Calculated properties

Q: What does r2SCAN+D3(BJ) give for the point defect Sb_As (site 3 of 3) in trigonal As₂Te (P-3m1, No. 164) (1-in-42 replacement)?
A: The unit-cell edge length a is 3.946 Å, the cell length c is 16.22 Å, the ⟨d⟩ from the doped site to its 3 NNs is 2.745 Å and the relative change in volume per atom is 0.774 %.

Q: What does r²SCAN give for orthorhombic Cd₂GaNO₂ (Cmc2₁, No. 36)?
A: The hole effective mass (harmonic mean over directions) is 0.791 m_e.

Q: What does r²SCAN give for orthorhombic Co₃Mn₂Ni₂Pt (Cmmm, No. 65)?
A: The polycrystalline longitudinal sound velocity is 5.034 km s⁻¹, the shear sound speed (polycrystalline) is 2.590 km s⁻¹ and the elastic-constant Debye temperature TD is 375.1 K.

Task: estimate the HSE06 result for perovskite GaO₃Y.
Answer: computed bandgap energy 5.80 eV

Q: What does MS0 give for triclinic As₂Ba₃Hf₃P₄ (P-1, No. 2)?
A: The density of states N(E) averaged over approximately EF ± 0.4 eV is 0.149 states/eV per atom.

Task: estimate the LDA result for the (100) surface of LaAgOSe (P4/nmm) (8.2 Å film).
Answer: valence band maximum below the vacuum level 4.00 eV

Task: estimate the HSE06 result for rhombohedral Al₄As₄SeZn (R3m, No. 160).
Answer: E_f -0.67 eV atom⁻¹

Q: What does PBEsol give for the (110) surface of RuZn4 (I4/m) (8.8 Å film)?
A: The surface energy is 1.22 J/m2.

Task: estimate the HSE06 result for hexagonal ordered HfSb₀.₂₅As₀.₂₅P₀.₅ (P-6m2, No. 187).
Answer: density of states N(E) averaged over approximately EF ± 0.2 eV 0.167 states/eV per atom

Q: What does r2SCAN+D3(BJ)-ATM give for B substituting for C in Ti2GaC MAX phase (P63/mmc) (1 in 8)?
A: The substitution energy is 1.61 eV.

Q: What does r²SCAN give for a (0 0 1)-oriented surface of tetragonal CdSe (cadmium selenide) (P4₂/mnm, No. 136) (slab thickness = 4.3 Å)?
A: The EA is 3.53 eV.
Experimentally, CdSe (hexagonal, P63mc) has an electron affinity of 4.95 eV.

Task: estimate the r²SCAN result for Li substituting for Ag (13-fold site) in TiAg2Cu3Al4 (Cm) (1 in 6).
Answer: density of states N(E) averaged over approximately EF ± 0.4 eV 0.466 states/eV per atom